{"compound": "Si: silicon with 3 B added and 4 Si removed, in charge state −1, structure 8905aa", "method": "PBEsol", "relative energy (starting structure = 0) [eV]": -1.07}
{"compound": "SiO2: α-quartz with 3 Ge and 1 O added, and 3 Si removed, in charge state −2, structure ba752c", "method": "DFT (r2SCAN)", "relative energy (starting structure = 0) [eV]": -1.35}
{"compound": "MoS2: monolayer MoS2 with 2 C and 1 O added, and 2 S removed, structure 5191a3", "method": "DFT (r2SCAN)", "relative energy (starting structure = 0) [eV]": -0.81}
{"compound": "monoclinic HfO2 host cell + 1 Si − 1 Hf − 2 O (total charge +2, geometry 496616)", "method": "PBEsol", "relative energy (starting structure = 0) [eV]": 0.34}
{"compound": "InP: the InP(110) surface with 2 O, 1 Si and 2 H added, structure c3f588", "method": "PBEsol", "relative energy (starting structure = 0) [eV]": -3.61}
{"compound": "GaN: GaN with 1 O added, and 1 Ga and 1 N removed, in charge state −1, structure f26061", "method": "PBEsol", "relative energy (starting structure = 0) [eV]": 3.18}
{"compound": "Ru: the Ru(0001) surface with 3 C and 1 O added, structure 9dfb0c", "method": "PBEsol", "relative energy (starting structure = 0) [eV]": -0.24}
{"compound": "SiC: 4H-SiC with 2 Al and 3 C added, and 2 Si removed, in charge state −1, structure 78f1b0", "method": "PBEsol", "relative energy (starting structure = 0) [eV]": -0.61}
{"compound": "In2O3: In2O3 with 2 F and 1 H added, in charge state −1, structure 089a82", "method": "PBEsol", "relative energy (starting structure = 0) [eV]": 0.45}
{"compound": "Al2O3: the α-Al2O3(0001) surface with 1 O and 3 H added, structure 31d28d", "method": "DFT (r2SCAN)", "relative energy (starting structure = 0) [eV]": -0.91}
{"compound": "GaAs: GaAs with 1 B and 2 H added, and 1 Ga removed, in charge state −2, structure b9acfc", "method": "PBEsol", "relative energy (starting structure = 0) [eV]": 0.72}
{"compound": "MgO: MgO with 1 C and 2 O added, and 2 Mg removed, in charge state −2, structure 5b9ba4", "method": "PBEsol", "relative energy (starting structure = 0) [eV]": 0.25}